{"formula": "Al1 Sb1", "case": "film, in (110) orientation,, about 9 Å thick, with phosphorus in place of the outermost antimony", "xc": "r²SCAN", "calculated E_gap [eV]": 1.05}
{"formula": "Cd1 O3 Ti1", "sg": "R32, no. 155", "xc": "HSE", "calculated E_gap [eV]": 3.42, "observed": "Cd1 O3 Ti1 (phase not stated): band gap 2.8 eV"}
{"formula": "MgZn5S3Te3", "sg": "Pm", "case": "Li substituting for Zn (site 2 of 5), 1 in 10", "xc": "PET-OMat-S+D3(BJ) (machine-learned potential)", "substitution energy E_sub [eV]": -0.42}
{"formula": "Ge1 N2 O1 Si1", "sg": "P2₁, no. 4", "xc": "GGA-PBE", "Hill shear modulus [GPa]": 74.67, "Hill-averaged Young's modulus [GPa]": 178.7, "ΔE_mix vs. Cmc21 Si₂N₂O and Cmc21 Ge₂N₂O [meV per atom]": 3.450, "ν (Hill average)": 0.197, "longitudinal wave speed cL in a polycrystal [km/s]": 7.364, "aggregate shear-wave velocity VS [km/s]": 4.525}
{"formula": "ordered TiS₀.₅Te₁.₅", "case": "two-dimensional crystal", "xc": "LAK", "work function Φ [eV]": 4.76}
{"formula": "Zn8S7Se", "sg": "P3m1", "case": "Cl substituting for S (site 2 of 7), 14.3% Cl", "xc": "LDA", "remark": "doubtful", "total magnetization of the cell [Bohr magnetons]": 0.218, "maximum atom-resolved spin moment [Bohr magnetons]": 0.069}
{"formula": "O4 Si1 Ti1", "sg": "F4̄3m, no. 216", "case": "substitutional antimony impurity at the titanium site, substitution level 1/4", "xc": "GGA-PBEsol", "total magnetization of the cell [Bohr magnetons]": 1, "maximum atom-resolved spin moment [Bohr magnetons]": 0.152}
{"formula": "Os", "sg": "Cmcm, no. 63", "xc": "r²SCAN", "calculated E_gap [eV]": 0.00, "observed": "Os (phase not stated): band gap 0 eV (a metal, no gap)"}
{"formula": "Mo2 W1(112̄0) surface", "sg": "P3̄m1, no. 164", "case": "11.2 Å slab", "xc": "EAM (force field)", "surface energy γ [J/m2]": 2.31}
{"formula": "Ag1 Al1(101̄0) surface", "sg": "R3̄m, no. 166", "case": "5.1 Å slab", "xc": "GGA-PBEsol", "work function Φ [eV]": 4.40}
{"formula": "Cd1 Mg1 O3 Zn1", "sg": "P3m1, no. 156", "xc": "HSE", "calculated widest gap in the density of states around EF [eV]": 1.950, "calculated energy of the lowest unoccupied state relative to the highest occupied state [eV]": 1.950}
{"formula": "Fe2Co5", "case": "(100) film, about 8 Å thick ({310} on the underlying cubic axes), with Mn for the outermost Fe", "xc": "GGA-PBE", "average DOS within approximately ±0.2 eV of the Fermi level [states/eV per atom]": 1.112, "spin polarization near the Fermi level [%]": -66.84, "maximum atom-resolved spin moment [Bohr magnetons]": 3.660}
{"formula": "TaWS2Se2", "sg": "P3m1", "case": "P substituting for S (next to 3 W), 12.5% P", "xc": "rev-vdW-DF2", "average DOS within approximately ±0.4 eV of the Fermi level [states/eV per atom]": 0.483}
{"formula": "wurtzite HgS", "case": "substitutional copper impurity at the mercury site, substitution level 1/18", "xc": "r²SCAN", "remark": "doubtful", "total magnetization of the cell [Bohr magnetons]": 0.296, "maximum atom-resolved spin moment [Bohr magnetons]": 0.097}
{"formula": "ordered W₀.₅Mo₀.₅Si₂(1 0 0) surface", "sg": "C2/m, no. 12", "case": "15.7 Å slab", "xc": "GGA-PBE", "average DOS within approximately ±0.2 eV of the Fermi level [states/eV per atom]": 0.310}
{"formula": "TaNSe", "sg": "P21/c", "xc": "GGA-PBEsol", "minimum atomic pair distance r_min [Å]": 2.033}
{"formula": "As2 Fe2 Li1 Zn1", "sg": "P4mm, no. 99", "xc": "GGA-PBE", "average DOS within approximately ±0.4 eV of the Fermi level [states/eV per atom]": 0.615}
{"formula": "Ba2 Hf2 O9 Sr1 Ti1", "sg": "Cmmm, no. 65", "xc": "GGA-PBE", "average volume per atom [A^3/atom]": 14.1}
{"formula": "monoclinic GaTe", "sg": "C2/m", "case": "sheet, 2 layers", "xc": "HSE06@PBE", "ionization potential (IP) [eV]": 5.20, "observed": "GaTe (C2/m): ionisation energy 4.95 eV"}
{"formula": "Al1 As1 Ga2 P2(0 1 0) surface", "sg": "Cm, no. 8", "case": "3.9 Å slab", "xc": "GGA-PBEsol", "calculated smallest direct gap [eV]": 1.947}
{"formula": "alpha-PbO2-type SiO₂", "case": "neutral vacant silicon site, 24-atom host supercell, Si-rich regime", "xc": "PET-OMat-S (machine-learned potential)", "energy of formation [eV]": 12.91}
{"formula": "ordered In₀.₂Ga₀.₄Al₀.₄N", "sg": "Cm, no. 8", "case": "substitutional carbon impurity at the nitrogen site (site 5 of 5), 20% C doping", "xc": "r²SCAN", "calculated widest gap in the density of states around EF [eV]": 1.173, "calculated energy of the lowest unoccupied state relative to the highest occupied state [eV]": 0.000}
{"formula": "Cu1 O4 Sr2(0 0 1) surface", "sg": "I4/mmm, no. 139", "case": "6.1 Å slab", "xc": "r²SCAN", "surface energy γ [J/m2]": 0.62}
{"formula": "ordered Sc₀.₆Al₀.₄N(1 1 0) surface", "sg": "I4/mmm, no. 139", "case": "8.7 Å slab", "xc": "GGA-PBE", "remark": "doubtful: it includes the strain energy of another functional's geometry", "surface energy γ [J/m2]": 0.97}